DFT results

r²SCAN run on trigonal Sc3C2 [P-3m1], V_C (q = 0) center, 35 atoms per supercell finished: average nearest-neighbor outward relaxation at the defect site = 0.127 Å, max. displacement of host atoms = 0.144 Å
r²SCAN run on monoclinic MgLa2Y [C2/m], Mg_Y (q = 0) center, 32 atoms per supercell finished: average nearest-neighbor outward relaxation at the defect site = -0.025 Å, max. displacement of host atoms = 0.162 Å
GGA-PBEsol run on trigonal Ti2Co4Al3 [P-3m1], V_Al (q = 0) center (14-fold site), 36 atoms per supercell finished: average nearest-neighbor outward relaxation at the defect site = -0.064 Å, max. displacement of host atoms = 0.366 Å
r²SCAN run on LaFe4Cu3O12 [Im-3], neutral O vacancy, 40-atom cell (remark: doubtful) finished: average nearest-neighbor outward relaxation at the defect site = 0.106 Å, max. displacement of host atoms = 0.174 Å
r²SCAN run on orthorhombic Au2Ag [Pnma], Ag_Au (q = 0) center (site 2 of 2), 24 atoms per supercell finished: average nearest-neighbor outward relaxation at the defect site = -0.004 Å, max. displacement of host atoms = 0.016 Å
r²SCAN run on cubic LaAu4Sb [F-43m], V_La (q = 0) center, 24 atoms per supercell finished: average nearest-neighbor outward relaxation at the defect site = -0.113 Å, max. displacement of host atoms = 0.369 Å
r²SCAN run on 2H-zinc sulphide, V_Zn (q = 0) center, 36 atoms per supercell finished: average nearest-neighbor outward relaxation at the defect site = -0.021 Å, max. displacement of host atoms = 0.073 Å
r²SCAN run on monoclinic Na2CdPbO4 [P2/m], V_Na (q = 0) center (site 2 of 2), 32 atoms per supercell finished: average nearest-neighbor outward relaxation at the defect site = 0.071 Å, max. displacement of host atoms = 0.088 Å
HSE run on orthorhombic AlB4N5 [Imm2], V_Al (q = 0) center, 50 atoms per supercell finished: average nearest-neighbor outward relaxation at the defect site = -0.158 Å, max. displacement of host atoms = 0.529 Å
r²SCAN run on hexagonal Ti4SiC2S [P-6m2], V_Si (q = 0) center, 32 atoms per supercell finished: average nearest-neighbor outward relaxation at the defect site = 0.019 Å, max. displacement of host atoms = 0.169 Å
r²SCAN run on hexagonal Rh5Pt [P-62m], Rh_Pt (q = 0) center, 36 atoms per supercell finished: average nearest-neighbor outward relaxation at the defect site = -0.020 Å, max. displacement of host atoms = 0.021 Å
r²SCAN run on anatase-type stannic oxide [I4_1/amd], V_Sn (q = 0) center, 30 atoms per supercell finished: average nearest-neighbor outward relaxation at the defect site = 0.203 Å, max. displacement of host atoms = 0.536 Å